First-principles data

## MnGeO4 (Cmmm)
r2SCAN results
volumetric mass density: 5.72 g/cm³
energy relative to competing phases: 5 meV/atom
cohesive energy: 4.99 eV/atom

## lanthanum palladium oxide La4Pd6O19 (I23, No. 197)
r2SCAN results
volumetric mass density: 6.86 g/cm³
energy relative to competing phases: -28 meV/atom
cohesive energy: 4.91 eV/atom
density of states at the Fermi level: 0.40 per eV per atom

## Th2Zn17-type Y2Fe17
r2SCAN results
volumetric mass density: 7.17 g/cm³
energy relative to competing phases: 12 meV/atom
cohesive energy: 4.60 eV/atom
density of states at the Fermi level: 0.49 per eV per atom
experiment: Y2Fe17 (Th2Ni17 type, P63/mmc): density = 7.267 g/cm³ (X-ray density)

## Ta2Mo2GaB4 (Immm)
r2SCAN results
volumetric mass density: 11.03 g/cm³
energy relative to competing phases: 83 meV/atom
cohesive energy: 6.64 eV/atom
density of states at the Fermi level: 0.36 per eV per atom